r2SCAN predicts that Rh(SO4)F (P-1, no. 2) has a rhodium phonon band centre of 249 cm^-1, a sulfur phonon band centre of 674 cm^-1, an oxygen phonon band centre of 536 cm^-1 and a fluorine phonon band centre of 363 cm^-1.